{"compound": "ordered Zr₀.₅Ti₀.₅Se₂", "space_group": "P2/m", "system": "point defect Bi_Se (next to 2 Ti and 1 Zr), site fraction 1/16", "method": "HSE06+D3(BJ)", "density of states N(E) averaged over approximately EF ± 0.4 eV [states/eV per atom]": 0.224}
{"compound": "Hf₃P", "space_group": "I-4", "method": "MGGAC", "density of states N(E) averaged over approximately EF ± 0.4 eV [states/eV per atom]": 0.556}
{"compound": "Sr₂MgRhO₆", "space_group": "R-3", "system": "point defect Na_Sr, site fraction 1/6", "method": "MS0", "remark": "not the ground state", "density of states N(E) averaged over approximately EF ± 0.4 eV [states/eV per atom]": 0.339, "degree of spin polarisation around EF [%]": -46.27, "M_tot per cell [μ_B]": 9.999, "largest atomic spin magnetic moment [μ_B]": 1.408}
{"compound": "Co₂Pt", "space_group": "I4/mmm", "system": "neutral point defect V_Co, supercell size: 27 atoms", "method": "LDA", "density of states N(E) averaged over approximately EF ± 0.4 eV [states/eV per atom]": 1.201, "degree of spin polarisation around EF [%]": -43.54, "M_tot per cell [μ_B]": 31.65, "largest atomic spin magnetic moment [μ_B]": 1.789}
{"compound": "Ta₃Cu₂", "space_group": "I4/mmm", "system": "point defect W_Ta (14-fold site), with 6.67% tungsten", "method": "HSE", "density of states N(E) averaged over approximately EF ± 0.4 eV [states/eV per atom]": 0.408}
{"compound": "palladium(III) oxide", "space_group": "Cmmm", "system": "neutral point defect Pdᵢ, supercell size: 30 atoms", "method": "GGA-PBEsol", "remark": "doubtful: the cells may differ in a second way, such as a distortion that only some of them made, so their differences needn't come from the stated change", "density of states N(E) averaged over approximately EF ± 0.4 eV [states/eV per atom]": 0.396}
{"compound": "Hf₂NiCu₃Al₂", "space_group": "P3m1", "system": "point defect W_Hf (14-fold site), site fraction 1/8", "method": "HSE", "density of states N(E) averaged over approximately EF ± 0.4 eV [states/eV per atom]": 0.306}
{"compound": "Fe₆Co₃PtNi₂", "space_group": "Imm2", "system": "neutral point defect Pt_Co (site 3 of 3), supercell size: 36 atoms", "method": "r²SCAN", "density of states N(E) averaged over approximately EF ± 0.4 eV [states/eV per atom]": 0.773, "degree of spin polarisation around EF [%]": -65.51, "M_tot per cell [μ_B]": 69.58, "largest atomic spin magnetic moment [μ_B]": 2.940}
{"compound": "marcasite-type ruthenium dinitride", "system": "point defect Bi_Ru, site fraction 1/8", "method": "optPBE-vdW", "density of states N(E) averaged over approximately EF ± 0.4 eV [states/eV per atom]": 0.425}
{"compound": "Ti4PdS8", "space_group": "C2/m", "system": "Br substituting for S (site 1 of 3), 1 in 16", "method": "AM05", "density of states N(E) averaged over approximately EF ± 0.4 eV [states/eV per atom]": 0.445}
{"compound": "Mg2Sc6CO", "space_group": "Fm-3m", "system": "Cd substituting for Mg, 1 in 6", "method": "GGA-PBEsol", "density of states N(E) averaged over approximately EF ± 0.4 eV [states/eV per atom]": 0.924}
{"compound": "V₂Mo₂Al₃", "space_group": "R-3m", "method": "rSCAN", "density of states N(E) averaged over approximately EF ± 0.4 eV [states/eV per atom]": 0.591}
{"compound": "ordered Zr₀.₂₅Ti₀.₇₅Ge₀.₇₅Si₁.₂₅", "space_group": "P2", "system": "point defect Ga_Ge (next to 2 Ge, 7 Si, 3 Ti and 2 Zr), site fraction 1/9", "method": "GAM", "density of states N(E) averaged over approximately EF ± 0.4 eV [states/eV per atom]": 0.394}
{"compound": "TaMoTe4", "system": "Sb substituting for Te (site 2 of 4) in a sheet, 1 in 24", "method": "r²SCAN", "density of states N(E) averaged over approximately EF ± 0.4 eV [states/eV per atom]": 0.373}
{"compound": "Sc4IrPt2Zn", "space_group": "R-3m", "method": "HSE", "density of states N(E) averaged over approximately EF ± 0.4 eV [states/eV per atom]": 0.374}
{"compound": "LaZnAl", "space_group": "Imm2", "system": "neutral La vacancy (site 2 of 2), 24-atom cell", "method": "r²SCAN", "remark": "doubtful: the average over energy may be far from the value at the Fermi level itself, and can even change the other way", "density of states N(E) averaged over approximately EF ± 0.4 eV [states/eV per atom]": 0.505}
{"compound": "cubic Laves phase SmRh₂", "system": "point defect Cu_Rh, with 25% copper", "method": "LDA", "density of states N(E) averaged over approximately EF ± 0.4 eV [states/eV per atom]": 2.233, "degree of spin polarisation around EF [%]": 76.27, "M_tot per cell [μ_B]": 11.03, "largest atomic spin magnetic moment [μ_B]": 5.949}
{"compound": "Co₃NiAs₃S₅", "space_group": "R3", "system": "point defect Zn_Co, site fraction 1/6", "method": "r2SCAN+rVV10", "density of states N(E) averaged over approximately EF ± 0.4 eV [states/eV per atom]": 0.430}
{"compound": "La₂Co₂Si", "space_group": "R-3m", "system": "point defect Al_Co, site fraction 1/14", "method": "r²SCAN", "density of states N(E) averaged over approximately EF ± 0.4 eV [states/eV per atom]": 0.939}
{"compound": "Ca2Cu3O5", "space_group": "Cmmm", "method": "r²SCAN", "density of states N(E) averaged over approximately EF ± 0.4 eV [states/eV per atom]": 0.253}
{"compound": "α-titanium aluminum carbide 312", "method": "r2SCAN+SOC", "density of states N(E) averaged over approximately EF ± 0.4 eV [states/eV per atom]": 0.300}
{"compound": "HfMnPd₆", "space_group": "P6₃/mmc", "system": "vanadium substituting for Mn, site fraction 1/4", "method": "r²SCAN", "density of states N(E) averaged over approximately EF ± 0.4 eV [states/eV per atom]": 0.599, "degree of spin polarisation around EF [%]": 14.56, "M_tot per cell [μ_B]": 13.38, "largest atomic spin magnetic moment [μ_B]": 4.298}
{"compound": "AgZn4In", "space_group": "F-43m", "system": "neutral In vacancy, 24-atom cell", "method": "r²SCAN", "remark": "doubtful", "density of states N(E) averaged over approximately EF ± 0.4 eV [states/eV per atom]": 0.289}
{"compound": "SrCuNiP2", "space_group": "I-4m2", "system": "Zn substituting for Ni, 1 in 5", "method": "r²SCAN", "density of states N(E) averaged over approximately EF ± 0.4 eV [states/eV per atom]": 0.278}
{"compound": "Ti₂Pt₃Ni₃", "space_group": "Pmmm", "system": "neutral point defect Ti_Pt (next to 6 Ni, 2 Pt and 4 Ti), supercell size: 32 atoms", "method": "GGA-PBEsol", "density of states N(E) averaged over approximately EF ± 0.4 eV [states/eV per atom]": 0.574, "degree of spin polarisation around EF [%]": 1.72, "M_tot per cell [μ_B]": 1.24, "largest atomic spin magnetic moment [μ_B]": 0.456}
{"compound": "Ni2SnSb", "space_group": "Pmmn", "system": "Cd substituting for Sb, 1 in 8", "method": "r2SCAN+SOC", "density of states N(E) averaged over approximately EF ± 0.4 eV [states/eV per atom]": 0.470}
{"compound": "La3In4Ge", "space_group": "I4/mcm", "system": "neutral In vacancy, 32-atom cell", "method": "r2SCAN+SOC", "density of states N(E) averaged over approximately EF ± 0.4 eV [states/eV per atom]": 0.626}
{"compound": "Ta9Pd25Si2", "space_group": "C2", "system": "far pair", "method": "HSE", "density of states N(E) averaged over approximately EF ± 0.4 eV [states/eV per atom]": 0.384}
{"compound": "Sr3Al2SnO9", "space_group": "P-3m1", "method": "MS-B86bl", "density of states N(E) averaged over approximately EF ± 0.4 eV [states/eV per atom]": 0.578}
{"compound": "ZrIr₂Zn", "space_group": "Fm-3m", "system": "point defect Au_Ir, site fraction 1/16", "method": "r2SCAN+SOC", "density of states N(E) averaged over approximately EF ± 0.4 eV [states/eV per atom]": 0.315}
{"compound": "TaRuCoZn", "space_group": "F-43m", "system": "neutral point defect V_Ru, supercell size: 32 atoms", "method": "BLYP", "density of states N(E) averaged over approximately EF ± 0.4 eV [states/eV per atom]": 0.377}
{"compound": "GdFeO3-type bismuth manganite", "method": "GGA-PBEsol", "density of states N(E) averaged over approximately EF ± 0.4 eV [states/eV per atom]": 0.189, "degree of spin polarisation around EF [%]": 55.49, "largest atomic spin magnetic moment [μ_B]": 3.414, "lab value": "BiMnO3 (monoclinic perovskite, C2): ordered moment 3.2 μB (for Mn, 20 K, neutron powder diffraction)"}